| formula | symmetry | system | functional | remark | result |
|---|---|---|---|---|---|
| amorphous-phase Mo30Si45O25 | - | melt-quenched | LDA on PBEsol geometries | its elements have begun to separate, so it may depend on the cell's size; a learned potential made the glass | DOS at the Fermi level 0.35 states/(eV atom) |
| amorphous Al2O3 with 7.2 OH per nm² | - | reaction OH* + phenol → OPh* + H2O, 1.11 nm² cell, gas at 10 Pa | transition-state theory on r2SCAN+rVV10 | this method missed its lab check on sticking probabilities; includes a surface proton's move; one patch of a glass that a learned potential made; the slab has a lower form | Arrhenius activation energy of the reaction from the adsorbed state at 250 °C 0.76 eV; log10 of the frequency factor for reaction of the adsorbed molecule in s⁻¹ at 250 °C 12.6; lg(k/s⁻¹) for the reaction starting from the adsorbed state, 250 °C 5.2 |
| substitutional nitrogen impurity (N_O) in an amorphous oxide of In and Zn in the atomic ratio 1:3 | - | charge -1, as a nitride ion, with N bonded to Zn at 1.93 Å, Zn at 1.94 Å, Zn at 1.95 Å, In at 2.16 Å | DFT-r2SCAN | a learned potential made the glass | highest defect-mode frequency in the harmonic, fixed-host approximation 625 1/cm; net Bader charge of that nitrogen atom -1.49 e |
| wurtzite ZnO | P63mc | In on Zn's site next to a vacancy of Zn, charge +1, spin 1, about Cs symmetry, nucleus: O with 3 Zn at 2.00 to 2.02 Å, with the most spin, mean of 2 alike | DFT-HSE06 | - | ¹⁷O A_iso -27.2 MHz; anisotropic ¹⁷O hyperfine coupling constant b (A∥ = a + 2b) -63.4 MHz; quadrupolar coupling constant χ of oxygen-17 -13.4 MHz; η 0.01; local spin population from Voronoi analysis 0.869 electrons; s-orbital spin population in the atom's PAW sphere 0.013 electrons |
| Cu(111) (clean surface) | - | reaction Zr(NMe2)4 → Zr(NMe2)3* + NMe2* (Zr(NMe2)4 = tetrakis(dimethylamido)zirconium) at a full inhibitor layer of acetylacetone (enol) (bound by Hacac → C5H7O2* + ½ H2; 2.7 per nm²), 1.48 nm² cell | rev-vdW-DF2//r2SCAN+rVV10 | not checked against measurements; a product has no bond to the surface, and might desorb; includes a rearrangement of the surface; the inhibitors move aside, over an unknown barrier | E(adsorbed products) − E(separated reactants) -1.47 eV |
| polar orthorhombic (Pca21) Hf0.5Zr0.5O2 with Sr on 3.12% of the cation sites and compensating vacancies on 1.56% of the O sites | - | (111) film at +2% biaxial strain, one quasi-random Zr16Hf15SrO63 cell, single domain, axis 1 the long one and 3 along the polarization as counted from fluorite | DFT-PBEsol | not checked against measurements | effective d33 of a film clamped by its substrate, along the film normal -0.87 pm/V |
| a free-standing (110) film of 6 cation layers cut from tetragonal (P42/nmc) HfO2 | - | indexed on a 3.6 × 3.6 × 5.2 Å cell, with 1 HF taken up on each face per 26 Å² cell | r2SCAN+rVV10 | not checked against measurements; it may have no barrier to the lower form; only metastable | E_surf (mean of both faces, relative to the crystal and free HF at 0 K) 0.69 J/m2; formation energy relative to monoclinic P21/c bulk and gas-phase HF at 0 K 315.2 meV per cation; relative energy (vs. this slab's lowest-energy structure found) 201 meV per cation |
| LaZn4 | Cmcm | r2SCAN structure, axes c < a < b | DFT-PBEsol | - | ballistic conductance per unit area across the (111) plane 0.478 ×10¹⁵ S/m² |